First-principles data

According to HSE12s, TaAu2 [Cmmm] has a calculated Eg of 0.0 eV. At the HISS level, LaCu2GaSn(100) [No. 129] (10.9 Å film) shows a mean density of states in a window of roughly ±0.2 eV centred on EF of 0.470 states/eV per atom.